RPBE on r2SCAN geometries run on pristine Si(100) in the p(2×2) buckled-dimer reconstruction after an uptake of 1.7 HBr nm⁻², recoil ejection of H from the surface, primary knock-on atom H, 0.64 Å deeper than the outermost atom, 1 H–Si bond to the slab, directed along the normal toward vacuum, 1.18 nm² cell, 0 K (remark: the same calculation in r2SCAN missed its lab check on differences between elements' cohesive energies) finished: E_removal (neutral H to infinite separation, unrelaxed) = 3.34 eV
RPBE on r2SCAN geometries run on rearranged form of amorphous HfO2 with F, then modified (added HF: 5.0 per nm²), recoil ejection of HF from the surface, 1.19 nm² cell, 0 K, initial velocity along the outward normal given to the whole HF unit, which is anchored by 1 F-Hf bond and whose F sits 2.49 Å below the top atom (remark: not checked against measurements; a learned potential made the glass) finished: unrelaxed binding energy of HF (cost of removal as a neutral unit, all atoms fixed) = 1.19 eV
HSE06 on r2SCAN geometries run on fluorinated α-Al2O3(0001), with 15.3 bridging F per nm², then modified (O replaced by 2 F: 2.9 per nm²), recoil ejection of AlF from the surface, whole AlF group kicked along the outward surface normal, 5 Al–F bonds to the surface, group's Al atom 1.35 Å below the topmost atom, 1.37 nm² cell, 0 K (remark: not checked against measurements) finished: unrelaxed binding energy of AlF (cost of removal as a neutral unit, all atoms fixed) = 13.99 eV
RPBE on r2SCAN geometries run on α-cristobalite SiO2(101) with 4.9 F per nm², then modified (added HF: 4.9 per nm²), recoil ejection of HF from the surface, kick along the outward normal to the group HF as a whole, which has no covalent bonds to the surface and whose F lies 1.21 Å below the highest atom, 1.63 nm² cell at 0 K (remark: not checked against measurements) finished: unrelaxed binding energy of HF (cost of removal as a neutral unit, all atoms fixed) = 0.65 eV
RPBE on r2SCAN geometries run on Ru(0001), with a full layer of H in fcc hollows, recoil ejection of Ru from the surface, outward normal recoil of Ru (9 Ru-Ru, 3 Ru-H surface bonds, depth 1.04 Å below the top atom), cell area 1.01 nm², 0 K (remark: the same calculation in r2SCAN missed its lab check on differences between elements' cohesive energies) finished: E_removal (neutral Ru to infinite separation, unrelaxed) = 7.61 eV
r2SCAN run on initially clean Al(110) with 6.7 Cl atoms added per nm², recoil ejection of Cl from the surface, PKA: outermost Cl with 1 Cl–Al bond to the surface, direction: outward normal, cell: 0.90 nm², temperature: 0 K (remark: this method missed its lab check on differences between elements' cohesive energies) finished: E_removal (neutral Cl to infinite separation, unrelaxed) = 3.71 eV
PBEsol on r2SCAN geometries run on initially bare TiN(100), then modified (added Cl: 8.4 per nm²), recoil ejection of TiCl from the surface, kick along the outward normal to the group TiCl as a whole, which has 5 Ti-N bonds to the surface and whose Ti lies 2.21 Å below the highest atom, 0.71 nm² cell at 0 K (remark: not checked against measurements) finished: unrelaxed binding energy of TiCl (cost of removal as a neutral unit, all atoms fixed) = 8.99 eV
PBEsol on r2SCAN geometries run on bare (0001) surface of β-Si3N4 in a reconstructed form, recoil ejection of Si from the surface, Si recoil at polar 50° from the outward normal, random open azimuth, Si 0.66 Å below the topmost atom with 3 bonds to surface N atoms, 1.50 nm² slab cell, 0 K (remark: not checked against measurements) finished: E_removal (neutral Si to infinite separation, unrelaxed) = 13.82 eV
RPBE on r2SCAN geometries run on bare bixbyite In2O3(111), recoil ejection of O from the surface, kick 25° from the outward normal at a random open azimuth to the O atom, which has 3 O-In bonds to the surface and is outermost, 1.78 nm² cell at 0 K (remark: not checked against measurements; not converged with the k-mesh) finished: E_removal (neutral O to infinite separation, unrelaxed) = 5.28 eV
RPBE on r2SCAN geometries run on initially bare W(110), then modified (added H: 21.2 per nm²), recoil ejection of W from the surface, kick along the outward normal to the W atom, which has 10 W-W and 4 W-H bonds to the surface and lies 1.21 Å below the highest atom, 0.85 nm² cell at 0 K (remark: the same calculation in r2SCAN missed its lab check on differences between elements' cohesive energies; the free atom's calculated spin isn't the real one's) finished: E_removal (neutral W to infinite separation, unrelaxed) = 11.11 eV
r2SCAN run on initially bare Ge(100), with buckled dimers (p(2×2)), then modified (added HCl: 6.3 per nm²), recoil ejection of GeHCl2 from the surface, kick along the outward normal to the group GeHCl2 as a whole, which has 1 Ge-Ge bond to the surface and whose Ge lies 1.80 Å below the highest atom, 1.28 nm² cell at 0 K (remark: this method missed its lab check on differences between elements' cohesive energies) finished: unrelaxed binding energy of GeHCl2 (cost of removal as a neutral unit, all atoms fixed) = 2.31 eV
r2SCAN+rVV10 on r2SCAN geometries run on VN(100) surface without adsorbates, recoil ejection of N from the surface, momentum imparted along the outward normal to N lying 0.09 Å below the uppermost atom and held to the surface by 5 N-V bonds, 0.67 nm² surface cell at 0 K (remark: not checked against measurements; r2SCAN probably overstates the slab's magnetism) finished: E_removal (neutral N to infinite separation, unrelaxed) = 7.32 eV
PBEsol on r2SCAN geometries run on monolayer of MoS2, with one top S in 16 missing, recoil ejection of Mo from the surface, momentum imparted along the outward normal to Mo lying 1.55 Å below the uppermost atom and held to the surface by 6 Mo-S bonds, 1.40 nm² surface cell at 0 K (remark: not checked against measurements) finished: E_removal (neutral Mo to infinite separation, unrelaxed) = 15.13 eV
r2SCAN run on bare tetragonal SrTiO3(001), SrO-ended, recoil ejection of Sr from the surface, momentum imparted along the outward normal to Sr lying 0.19 Å below the uppermost atom and held to the surface by 8 Sr-O bonds, 1.21 nm² surface cell at 0 K (remark: not checked against measurements) finished: E_removal (neutral Sr to infinite separation, unrelaxed) = 11.04 eV
RPBE on r2SCAN geometries run on initially clean Mo(110) with 4.8 N atoms added per nm², recoil ejection of N from the surface, nitrogen at the very top of the slab, attached through 3 N–Mo bonds, recoiling perpendicularly outward, 0 K, 0.84 nm² cell (remark: the same calculation in r2SCAN missed its lab check on differences between elements' cohesive energies) finished: E_removal (neutral N to infinite separation, unrelaxed) = 6.90 eV
RPBE on r2SCAN geometries run on initially clean Cu(111) with 13.7 O atoms added per nm², recoil ejection of O from the surface, oxygen at the very top of the slab, attached through 3 O–Cu bonds, recoiling perpendicularly outward, 0 K, 0.66 nm² cell (remark: the same calculation in r2SCAN missed its lab check on differences between elements' cohesive energies) finished: E_removal (neutral O to infinite separation, unrelaxed) = 5.91 eV
RPBE on r2SCAN geometries run on bare rutile TiO2(110), recoil ejection of O from the surface, kick along the outward normal to the O atom, which has 3 O-Ti bonds to the surface and lies 1.11 Å below the highest atom, 1.15 nm² cell at 0 K (remark: not checked against measurements) finished: E_removal (neutral O to infinite separation, unrelaxed) = 8.20 eV
r2SCAN+rVV10 on r2SCAN geometries run on clean (010) face of α-MoO3, recoil ejection of O from the surface, momentum imparted along the outward normal to O lying 1.95 Å below the uppermost atom and held to the surface by 2 O-Mo bonds, 1.29 nm² surface cell at 0 K (remark: not checked against measurements) finished: E_removal (neutral O to infinite separation, unrelaxed) = 7.29 eV
RPBE on r2SCAN geometries run on bare (010) surface of β-Ga2O3 in a reconstructed form, recoil ejection of Ga from the surface, Ga recoil at polar 25° from the outward normal, random open azimuth, Ga 0.29 Å below the topmost atom with 4 bonds to surface O atoms, 1.37 nm² slab cell, 0 K (remark: not checked against measurements) finished: E_removal (neutral Ga to infinite separation, unrelaxed) = 9.94 eV
r2SCAN run on (-111) surface of monoclinic ZrO2, originally clean, then Br-substituted (O replaced by 2 Br, 5.3 per nm²), recoil ejection of ZrBr2 from the surface, Zr at z_top − 1.93 Å (z_top = highest atom), ZrBr2 kicked as one unit along the outward normal, bonded to the surface via 2 Zr-O and 2 Zr-Br, A = 1.33 nm², T = 0 K (remark: not checked against measurements) finished: unrelaxed binding energy of ZrBr2 (cost of removal as a neutral unit, all atoms fixed) = 10.91 eV
r2SCAN+rVV10 on r2SCAN geometries run on freestanding 1L h-BN, recoil ejection of N from the surface, 50° off-normal (outward) kick at a random open azimuth on the outermost N atom, 3-fold N-B bonded to the surface, 4.06 nm² surface cell at 0 K (remark: not checked against measurements) finished: E_removal (neutral N to infinite separation, unrelaxed) = 13.24 eV
r2SCAN run on bare NiAl(110), recoil ejection of Ni from the surface, kick along the outward normal to the Ni atom, which has 4 Ni-Ni and 6 Ni-Al bonds to the surface and lies 0.17 Å below the highest atom, 0.92 nm² cell at 0 K (remark: not checked against measurements) finished: E_removal (neutral Ni to infinite separation, unrelaxed) = 5.96 eV
PBEsol on r2SCAN geometries run on initially bare cubic TaN(100), then modified (added F: 2.6 per nm²), recoil ejection of F from the surface, PKA: outermost F with 1 F–Ta bond to the surface, direction: outward normal, cell: 0.77 nm², temperature: 0 K (remark: not checked against measurements) finished: E_removal (neutral F to infinite separation, unrelaxed) = 6.33 eV
r2SCAN+rVV10 on r2SCAN geometries run on initially bare amorphous InGaZnO4 surface with O replaced by 2 F (7.7 per nm²), recoil ejection of InF from the surface, kick along the outward normal to the group InF as a whole with ligands that it shared with its neighbours, which has 2 In-O, 3 In-F and 1 F-Zn bonds to the surface and whose In lies 1.78 Å below the highest atom, 1.16 nm² cell at 0 K (remark: not checked against measurements; a learned potential made the glass) finished: unrelaxed binding energy of InF (cost of removal as a neutral unit, all atoms fixed) = 9.72 eV